Computed values

rev-vdW-DF2 run on AlH(CH3)Cl adsorbate on NiAl(100), Al-terminated finished: Al–H bond distance in the adsorbate = 1.78 Å